Computed values

Crystal, Case, Method, Remark, Harmonic frequency [cm⁻¹]
α-cristobalite SiO2(101) with 4.9 single silanols per nm², "band of the bend of OH bonded to Hf and Si (one mode per cell) at the reacting site after the step O-HfI3* + H2S → O-HfI2(SH)* + HI (earlier: HfI4 binds at O-H and loses I as HI), 1.6 nm² cell", GGA-PBEsol, such values missed their lab check in r2SCAN+rVV10; the product may have lower forms, 1100